Computed values

With BEEF-vdW, we obtain for tetragonal Mn4VFeGe2N2 (space group I422, tetragonal) (remark: doubtful: the cells may be in different spin or electronic states, so their differences needn't come from the stated change) an excess enthalpy over a mechanical mixture of I4/mcm Mn2FeGeN and I4/mcm Mn2VGeN of -7.003 meV atom⁻¹.